Task: estimate the HISS result for tetragonal Ti6Ga2C in P4/mmm, No. 123.
Answer: volume 14.9 Å³/atom

Task: estimate the GGA-PBEsol result for Mg2ZnC3N6 in C2/m (at 16 GPa).
Answer: volume 9.2 Å³/atom

Q: What does r²SCAN give for LaPd4Al3 in R-3m?
A: The volume is 17.7 Å³/atom.

Q: What does r²SCAN give for monoclinic K2PbHfTe4 in P2/m, No. 10?
A: The volume is 35.3 Å³/atom.